{"compound": "gaseous Ni(OH)(acac)⁺", "system": "doublet, cation of: (acetylacetonato)(hydroxo)nickel", "method": "PBE0-D3(BJ)//ωB97X-D3(BJ)", "remark": "a ground state's spin is unsure", "electronic energy of the quartet relative to the doublet [eV]": 0.04}
{"compound": "gaseous TiS⁻", "system": "doublet, anion of: titanium monosulfide", "method": "ωB97M-V//ωB97X-D3(BJ)", "remark": "spin-contaminated", "electronic energy of the quartet relative to the doublet [eV]": 0.44}
{"compound": "gaseous HfCpMe⁻", "system": "doublet, anion of: (cyclopentadienyl)(methyl)hafnium", "method": "r2SCAN-D4//ωB97X-D3(BJ)", "electronic energy of the quartet relative to the doublet [eV]": 0.23}
{"compound": "gaseous Ru(CO)⁻", "system": "doublet, anion of: carbonylruthenium", "method": "PBE0-D3(BJ)//ωB97X-D3(BJ)", "electronic energy of the quartet relative to the doublet [eV]": 0.40}
{"compound": "gaseous Ru(PH3)⁻", "system": "doublet, anion of: (phosphine)ruthenium", "method": "ωB97M-V//ωB97X-D3(BJ)", "remark": "a ground state's spin is unsure; spin-contaminated", "electronic energy of the quartet relative to the doublet [eV]": 0.11}
{"compound": "gaseous MoCpMe(CO)⁺", "system": "doublet, cation of: carbonyl(cyclopentadienyl)(methyl)molybdenum", "method": "ωB97M-V//ωB97X-D3(BJ)", "electronic energy of the quartet relative to the doublet [eV]": 0.43}
{"compound": "gaseous FeCpEt(CO)⁺", "system": "doublet, cation of: carbonyl(cyclopentadienyl)(ethyl)iron", "method": "r2SCAN-D4//ωB97X-D3(BJ)", "electronic energy of the quartet relative to the doublet [eV]": 0.63}
{"compound": "gaseous IrCl2Br2", "system": "name: dibromodichloroiridium", "method": "B2GP-PLYP-D3(BJ)//ωB97X-D3(BJ)", "remark": "a ground state's spin is unsure", "electronic energy of the quartet relative to the doublet [eV]": 0.05}
{"compound": "gaseous RuH2F2⁻", "system": "doublet, anion of: difluorodihydridoruthenium", "method": "B2GP-PLYP-D3(BJ)//ωB97X-D3(BJ)", "electronic energy of the quartet relative to the doublet [eV]": 0.28}
{"compound": "gaseous Mo(CO)2(CNMe)⁺", "system": "doublet, cation of: dicarbonyl(methyl isocyanide)molybdenum", "method": "PBE0-D3(BJ)//ωB97X-D3(BJ)", "remark": "a ground state's spin is unsure", "electronic energy of the quartet relative to the doublet [eV]": 0.26}
{"compound": "gaseous Rh(NMe2)⁻", "system": "doublet, anion of: (dimethylamido)rhodium", "method": "PBE0-D3(BJ)//ωB97X-D3(BJ)", "electronic energy of the quartet relative to the doublet [eV]": 0.09}
{"compound": "gaseous IrOCl3⁻", "system": "doublet, anion of: trichlorooxoiridium", "method": "PBE0-D3(BJ)//ωB97X-D3(BJ)", "remark": "a ground state's spin is unsure", "electronic energy of the quartet relative to the doublet [eV]": 0.00}
{"compound": "gaseous ZrHCl⁻", "system": "doublet, anion of: chlorohydridozirconium", "method": "ωB97M-V//ωB97X-D3(BJ)", "electronic energy of the quartet relative to the doublet [eV]": 0.28}
{"compound": "gaseous RhOCl2", "system": "name: dichlorooxorhodium", "method": "PBE0-D3(BJ)//ωB97X-D3(BJ)", "electronic energy of the quartet relative to the doublet [eV]": 0.55}
{"compound": "gaseous MoCpMe(CO)⁻", "system": "doublet, anion of: carbonyl(cyclopentadienyl)(methyl)molybdenum", "method": "B2GP-PLYP-D3(BJ)//ωB97X-D3(BJ)", "electronic energy of the quartet relative to the doublet [eV]": 0.64}
{"compound": "gaseous W(O)H2⁻", "system": "doublet, anion of: dihydridooxotungsten", "method": "PBE0-D3(BJ)//ωB97X-D3(BJ)", "remark": "a ground state's spin is unsure", "electronic energy of the quartet relative to the doublet [eV]": 0.00}